Calculated properties

r2SCAN run on CuGe2P3 (Cc), interstitial H finished: volume occupied by a single inserted H atom = 12.1 Å3, net cell magnetic moment change ΔM for one added H atom = 0.00 Bohr magnetons